Simulation summary

Q: What does AM05 give for Sr4Nb2O9 in P-3m1, No. 164?
A: The calculated lowest direct bandgap is 3.056 eV.